formula & system & theory & remark & result \\
\hline
amorphous SiO2 film surface with an areal OH density of 4.1/nm² & MoO2Cl2 adsorbed on a full inhibitor layer of hexamethyldisilazane (bound by SiMe3(NHSiMe3) + H* → SiC3H9* + SiC3H11N; 2.8 per nm²), 1.45 nm² cell, gas at 10 Pa & transition-state theory on ωB97M-V//r²SCAN+rVV10 & not checked against measurements; one patch of a glass that a learned potential made; the slab has a lower form; with estimated vibrations & log₁₀ of the equilibrium fractional surface coverage of the undissociated molecule at 400 °C, reactions excluded -9.9 \\
amorphous HfO2 with 6.7 OH per nm² & bis(dimethylamino)dimethylsilane adsorbed, 1.19 nm² cell, gas at 10 Pa & transition-state theory on ωB97M-V//r²SCAN+rVV10 & not checked against measurements; one patch of a glass that a learned potential made & log₁₀ of the equilibrium fractional surface coverage of the undissociated molecule at 250 °C, reactions excluded -3.5 \\
bare W(110) & tetrakis(dimethylamido)zirconium adsorbed on a full inhibitor layer of acetic acid (bound by AcOH → C2H3O2* + ½ H2; 7.4 per nm²), less one molecule per cell,, 1.48 nm² cell, gas at 10 Pa & transition-state theory on r²SCAN+rVV10 & not checked against measurements; with estimated vibrations & log₁₀ of the equilibrium fractional surface coverage of the undissociated molecule at 250 °C, reactions excluded -10.5 \\
clean Ru(0001) & bis(cyclopentadienyl)ruthenium adsorbed on a full inhibitor layer of 3-hexyne (bound by hexyne → C6H9* + ½ H2; 3.2 per nm²), 1.57 nm² cell, gas at 10 Pa & transition-state theory on optB88-vdW//r²SCAN+rVV10 & not checked against measurements; with estimated vibrations & log₁₀ of the equilibrium fractional surface coverage of the undissociated molecule at 250 °C, reactions excluded -5.6 \\